| crystal | space group | method | θD from elastic constants [K] |
|---|---|---|---|
| BaSr3S4 | P4/mmm | GGA-PBEsol | 308.4 |
| Pt2AuIn | P4/mmm | r²SCAN | 248.3 |
| TiPb2O6 | P-31m | GGA-PBEsol | 436.8 |
| AgCu2AsS4 | Pmn2_1 | MACE-MPA-0 (machine-learned potential) | 254.7 |
| ordered MoGe0.5Si1.5 | P4mm | HSE | 716.6 |
| MoTiSiGe3 | C2 | GGA-PBEsol | 496.4 |
| Y2LuAlS6 | R3 | GGA-PBEsol | 309.3 |
| HfIn2Sn | I-4m2 | HISS | 228.8 |
| SrCaNCl | P-3m1 | DFT-LDA | 401.4 |
| Ga5N4P | Imm2 | GGA-PBEsol | 556.3 |
| Ag2Te2Se | C2/m | GGA-PBEsol | 108.2 |
| CaInSeS | R3m | GGA-PBEsol | 274.9 |
| BaPb3S4 | Cmmm | GGA-PBEsol | 226.1 |
| SrMgYWO6 | Cm | HSE | 479.1 |
| LiRb2TeF | P4/mmm | GGA-PBEsol | 178.9 |
| Ca2PBr | R-3m | DFT-LDA | 327.8 |
| MoPb2 | I4/mcm | GGA-PBEsol | 265.1 |
| ordered AlAs0.8Sb0.2 | I-4m2 | GGA-PBEsol | 354.5 |
| CaYS2 | P4/mmm | GGA-PBEsol | 446.5 |
| ordered CuS0.5Te0.5 | P-4m2 | HSE | 203.6 |
| CuCoS2 | P2_1/m | GGA-PBEsol | 353.6 |
| KNaCa2F2Br4 | Amm2 | GGA-PBEsol | 202.5 |
| aluminium niobate | I-4m2 | GGA-PBEsol | 573.2 |
| LiNaAlGaS4 | I-4 | PET-OMat-S (machine-learned potential) | 311.0 |